{"compound": "CuAl2-type AgIn₂", "system": "(001) in-plane biaxial strain of -3%, no out-of-plane cell relaxation", "method": "LAK", "DOS within ~0.2 eV of E_F [states/eV per atom]": 0.346}
{"compound": "IrPt", "space_group": "R3̄m", "system": "at the lattice parameters of IrRh", "method": "DFT (r2SCAN)", "DOS within ~0.2 eV of E_F [states/eV per atom]": 1.214, "average Fermi velocity [10⁵ m/s]": 5.237}